AlAsSe3 (Cmc21)
functional: a fit to the RPA's screening (on r2SCAN's bands)
inverse range of the screening: 1.18 Å⁻¹

chalcopyrite CaGeN2
functional: a fit to the RPA's screening (on r2SCAN's bands)
inverse range of the screening: 1.40 Å⁻¹

Cs2CdI2Cl2 (I4/mmm)
functional: a fit to the RPA's screening (on r2SCAN's bands)
inverse range of the screening: 1.19 Å⁻¹

CdZnGeSe4 (I-4)
functional: a fit to the RPA's screening (on r2SCAN's bands)
inverse range of the screening: 1.21 Å⁻¹

RbICl2 (Pa-3)
functional: a fit to the RPA's screening (on r2SCAN's bands)
inverse range of the screening: 1.20 Å⁻¹

KNa2BP2 (C2/m)
functional: a fit to the RPA's screening (on r2SCAN's bands)
inverse range of the screening: 1.09 Å⁻¹

matlockite (PbClF) (P4/nmm)
functional: a fit to the RPA's screening (on r2SCAN's bands)
inverse range of the screening: 1.28 Å⁻¹

CdGaAlTe4 (I-4)
functional: a fit to the RPA's screening (on r2SCAN's bands)
inverse range of the screening: 1.15 Å⁻¹

vacancy-ordered double perovskite Cs2TeI6
functional: a fit to the RPA's screening (on r2SCAN's bands)
inverse range of the screening: 1.10 Å⁻¹

AgInTe2 (P-4m2)
functional: a fit to the RPA's screening (on r2SCAN's bands)
inverse range of the screening: 1.13 Å⁻¹

KAg2PS4 (I-42m)
functional: a fit to the RPA's screening (on r2SCAN's bands)
inverse range of the screening: 1.28 Å⁻¹

CaCd2P2 (P-3m1)
functional: a fit to the RPA's screening (on r2SCAN's bands)
inverse range of the screening: 1.25 Å⁻¹

SbTeI (P3m1)
functional: a fit to the RPA's screening (on r2SCAN's bands)
inverse range of the screening: 1.14 Å⁻¹

Na2IBr (R-3m)
functional: a fit to the RPA's screening (on r2SCAN's bands)
inverse range of the screening: 1.15 Å⁻¹

InTeCl (P21/c)
functional: a fit to the RPA's screening (on r2SCAN's bands)
inverse range of the screening: 1.17 Å⁻¹

chalcopyrite AgAlSe2 (I-42d)
functional: a fit to the RPA's screening (on r2SCAN's bands)
inverse range of the screening: 1.21 Å⁻¹

Tl3BiF6 (R3)
functional: a fit to the RPA's screening (on r2SCAN's bands)
inverse range of the screening: 1.23 Å⁻¹

ScSI (Pmmn)
functional: a fit to the RPA's screening (on r2SCAN's bands)
inverse range of the screening: 1.21 Å⁻¹

NaLaO2 (R-3m)
functional: a fit to the RPA's screening (on r2SCAN's bands)
inverse range of the screening: 1.34 Å⁻¹

SmAgS2 (R-3m)
functional: a fit to the RPA's screening (on r2SCAN's bands)
inverse range of the screening: 1.32 Å⁻¹

Cs2LaYS4 (R-3m)
functional: a fit to the RPA's screening (on r2SCAN's bands)
inverse range of the screening: 1.23 Å⁻¹

Zn4PTe2I (I-4)
functional: a fit to the RPA's screening (on r2SCAN's bands)
inverse range of the screening: 1.18 Å⁻¹

InBr (Cmcm)
functional: a fit to the RPA's screening (on r2SCAN's bands)
inverse range of the screening: 1.13 Å⁻¹

ZnBe(SeCN)4 (P21)
functional: a fit to the RPA's screening (on r2SCAN's bands)
inverse range of the screening: 1.15 Å⁻¹